First-principles data

wurtzite aluminum nitride, iron-on-aluminum substitution, charge +1, spin 2, about C3v symmetry; hybrid DFT (HSE06); total net spin on aluminum atoms 0.12 electrons; total net spin on iron atoms 3.70 electrons; total net spin on nitrogen atoms 0.18 electrons
α-alumina, nitrogen-on-oxygen substitution complexed with a zinc-on-aluminum substitution, charge 0, spin 1, about C1 symmetry; hybrid DFT (HSE06); total net spin on aluminum atoms 0.02 electrons; total net spin on nitrogen atoms 1.55 electrons; total net spin on oxygen atoms 0.39 electrons; total net spin on zinc atoms 0.04 electrons